- V₂K₅S₆ (#15): r2SCAN+rVV10 ΔEf -1.37 eV/atom
- Au₂GeTe₃ (#44): r2SCAN+rVV10 ΔEf 0.02 eV/atom
- Al₂Y₃La (#26): r²SCAN ΔEf -0.31 eV/atom
- NiLa₂SiN (#11): r²SCAN ΔEf -0.98 eV/atom
- TiMg₂Y₃S₈ (#166): r²SCAN ΔEf -2.02 eV/atom
- GaPdCuO₄ (#74): r2SCAN+U ΔEf -1.19 eV/atom
- Nb4GaC2 (R-3m): r²SCAN ΔEf -0.55 eV/atom
- YRuSi3 (I4mm): r²SCAN ΔEf -0.69 eV/atom
- NiCaSr₃ (#11): r²SCAN ΔEf 0.04 eV/atom
- GaPt₂Mg (#139): r²SCAN ΔEf -0.80 eV/atom
- Na2Ca2F7 (P-4m2): r²SCAN ΔEf -3.33 eV/atom
- FeCuEuRaO₅ (#99): r2SCAN+U ΔEf -2.26 eV/atom